PBEsol gives H$_{6}$PdSr in R$\bar{3}$m a bulk modulus B$_{0}$ of 38 GPa.
PET-OMat-S (machine-learned potential) gives AlAs$_{2}$In$_{3}$Sb$_{2}$ in Amm2 (remark: without LO-TO splitting) a maximum zone-center phonon frequency (no LO-TO splitting) of 311 cm^-1.
LAK predicts that CdPb$_{5}$SeTe$_{5}$ in P3m1 (remark: doubtful: it includes the strain energy of another functional's geometry) has an enthalpy of formation of -0.47 eV/atom.
PBEsol predicts that Cl$_{5}$LiSn$_{2}$ in P1 has a largest Cl–ligand distance in the first coordination shell of 3.075 Å.
PBEsol predicts that CoPd$_{2}$ in Cmcm (AFM ↑↓↑↓) has a mean density of states in a window of roughly ±0.4 eV centred on E$_{F}$ of 1.714 states/eV per atom, a largest atomic spin magnetic moment of 1.815 μB and an energy referenced to the solution from a parallel initial spin alignment of 279.1 meV per Co atom.
PET-OMat-S (machine-learned potential) gives TiV$_{15}$ in Pm$\bar{3}$m a lowest ω$_{opt}$(Γ) (< 0 if imaginary) of 120.9 cm^-1.
BEEF-vdW predicts that CaCo$_{3}$O$_{12}$V$_{4}$ in Im$\bar{3}$ has a magnetic moment per atom of 0.42 μB per atom.
LDA predicts that CuSn$_{2}$Te$_{3}$ in Immm (+3.6% uniaxial deformation along [100]) has a calculated bandgap of 0.00 eV.
rev-vdW-DF2 predicts that Mn2CAs2O2 in C2/m has a mean density of states in a window of roughly ±0.4 eV centred on E$_{F}$ of 0.271 states/eV per atom and a largest atomic spin magnetic moment of 4.083 μB.
r2SCAN gives γ-tellurium dioxide in P2$_{1}$2$_{1}$2$_{1}$ (+1% uniaxial deformation along [001]) an absorption edge at α = 10 μm⁻¹ of 3.882 eV, a 589 nm reflectivity of 15.25 %, a 589 nm refractive index of 2.281, a k (589 nm) of 0.000, a 193 nm refractive index of 2.194 and a k (193 nm) of 1.312. When unstrained TeO2 (phase not stated) is measured, the refractive index is 2.35 (visible).
r2SCAN gives NbSbTi$_{2}$ in Ama2 (-2.25% (001) biaxial strain) a largest Ti–ligand distance in the first coordination shell of 3.421 Å and a strain perpendicular to the (001) plane of 2.684 %.
r2SCAN gives C$_{2}$GaW$_{3}$ in P6$_{3}$/mmc (at a pressure of 12 GPa) a mean density of states in a window of roughly ±0.4 eV centred on E$_{F}$ of 0.569 states/eV per atom.
OFR2 predicts that La3TiAl2O9 in P-3m1 (+3% biaxial strain in the (11-20) plane) has a mean density of states in a window of roughly ±0.4 eV centred on E$_{F}$ of 0.173 states/eV per atom, a spin polarization ratio near the Fermi energy of 60.72 % and a largest atomic spin magnetic moment of 0.685 μB.
r2SCAN gives Ge$_{2}$S$_{8}$SiSn in P$\bar{4}$ an absorption edge at α = 10 μm⁻¹ of 3.211 eV, a 589 nm reflectivity of 19.72 %, a 589 nm refractive index of 2.597, a k (589 nm) of 0.000, a 193 nm refractive index of 2.112 and a k (193 nm) of 1.694.
SevenNet-l3i5 (machine-learned potential) gives Co$_{2}$NiSn in P4/mmm (remark: without LO-TO splitting) a maximum zone-center phonon frequency (no LO-TO splitting) of 247 cm^-1.
HISS predicts that AlB4NP4 in R3m (at 20 GPa) has a calculated bandgap of 0.00 eV.